DFT results

Compound & Case & Functional & Remark & Result \\
\hline
amorphous In-Zn oxide (In:Zn = 1:5) & O atom (bonded to 4 Zn; 3.22 Å from the defect) at interstitial H (charge -1; as H on metal; nearest metals In at 1.8 Å, Zn at 2.7 Å, In at 2.8 Å, Zn at 2.9 Å and Zn at 2.9 Å) & LAK on r2SCAN geometries & such values missed their lab check; a learned potential made the glass; usually not the lowest form at this charge; includes a lasting rearrangement of the glass & nuclear quadrupole coupling constant C_Q of ¹⁷O 0.69 MHz \\
a-GaZnO (Ga:Zn = 5:1) & O atom (bonded to 2 Ga and 1 Zn; 3.01 Å from the defect) at an O vacancy (charge +2; the missing O was bonded to 2 Ga and 1 Zn; nearest metals Ga at 1.8 Å, Zn at 2.4 Å, Ga at 2.5 Å, Ga at 3.2 Å and Ga at 3.5 Å) & LAK on r2SCAN geometries & such values missed their lab check; a learned potential made the glass & nuclear quadrupole coupling constant C_Q of ¹⁷O -5.46 MHz \\
In-Ga-Zn oxide (amorphous, 1:4:1 metal atomic ratio) & O atom (bonded to 3 Ga at 1.87 to 1.90 Å), pristine, quenched model 8 & HSE06 on r2SCAN geometries & such values missed their lab check; a learned potential made the glass & nuclear quadrupole coupling constant C_Q of ¹⁷O 6.74 MHz \\
a-InGaO (In:Ga = 2:1) & O atom (bonded to 4 In at 2.09 to 2.46 Å), pristine, quenched model 6 & DFT-r2SCAN & such values missed their lab check; a learned potential made the glass & nuclear quadrupole coupling constant C_Q of ¹⁷O -2.81 MHz; EFG asymmetry parameter η 0.81 \\
a-GaZnO (Ga:Zn = 2:1) & O atom (bonded to 2 Ga and 1 Zn at 1.81 to 1.93 Å), pristine, quenched model 5 & DFT-r2SCAN & such values missed their lab check; a learned potential made the glass & nuclear quadrupole coupling constant C_Q of ¹⁷O 4.89 MHz; EFG asymmetry parameter η 0.59 \\
amorphous In-Ga-Zn oxide (In:Ga:Zn = 1:3:2) & O atom (bonded to 2 In and 1 Ga at 1.85 to 2.16 Å), defect-free, quenched sample 8 & HSE06 on r2SCAN geometries & such values missed their lab check; a learned potential made the glass & nuclear quadrupole coupling constant C_Q of ¹⁷O 5.13 MHz \\
a-InZnO (In:Zn = 2:1) & O atom (bonded to 3 In; 3.62 Å from the defect) at an O vacancy (charge +2; the missing O was bonded to 3 In; nearest metals In at 1.9 Å, In at 2.2 Å, In at 2.5 Å, In at 3.0 Å and In at 3.2 Å) & LAK on r2SCAN geometries & such values missed their lab check; a learned potential made the glass & nuclear quadrupole coupling constant C_Q of ¹⁷O 5.08 MHz \\
a-InGaO (In:Ga = 3:1) & O atom (neighbours Ga at 1.88 Å (which has 6 O), In at 2.20 Å (5 O), In at 2.25 Å (6 O), In at 2.26 Å (6 O); 2.52 Å from the defect) at interstitial H (charge -1; as H on metal; nearest metals In at 1.8 Å, In at 1.9 Å, In at 3.0 Å, In at 3.1 Å and In at 3.1 Å) & HSE06 on r2SCAN geometries & such values missed their lab check; a learned potential made the glass; usually not the lowest form at this charge & nuclear quadrupole coupling constant C_Q of ¹⁷O -3.13 MHz; EFG asymmetry parameter η 0.67 \\